DFT results

Within r²SCAN ΔSCF on r²SCAN+rVV10 geometries, a surface Ti atom (bonded to 8 Si, and to O of the adsorbate; 0.1 Å above the adsorbate-free surface's top heavy atom) beside reacted SiMe3(OMe) (split into C3H9Si (on Si and Ti) and CH3O (on Ti)) on clean C54 TiSi2(001) surface (coverage 0.64 per nm²) (remark: its lab check passed, but had no case like this; the thin slab distorts; the surface is metastable, as it has a lower form; its calibration, in a metal, may not carry over; other products may be lower) is found to have a Ti 2p3/2 binding energy (referenced to the Fermi level, calibrated to one measured line) of 454.38 eV.